Formula & Space group & Case & Functional & Remark & Result & measured \\
\hline
Hf3Zr3MnSn2 & P-62m & - & DFT-r2SCAN & - & electronic density of states near the Fermi level (within about 0.4 eV) 0.931 states/eV per atom & - \\
Fr$_{2}$AgTlI$_{6}$ & #225 & Mg replacing Tl, 1 out of 4 & DFT-PBEsol & doubtful & energy of substitution -1.33 eV & - \\
ordered Mg$_{0.5}$Zn$_{0.5}$GaAlO$_{4}$ & #44 & - & DFT (LDA) & - & formation enthalpy -2.66 eV atom⁻¹ & - \\
beta-cristobalite SiO2 & I-42d & Br substituting for O, 1 in 16 & DFT-HSE06 & - & calculated largest energy gap near the Fermi level 3.745 eV; calculated energy gap between occupied and unoccupied states 1.776 eV; net μ$_{spin}$ per cell 1 Bohr magnetons; largest on-site spin moment 0.085 Bohr magnetons & undoped SiO2 (phase not stated): band gap = 9.0 eV (indirect) \\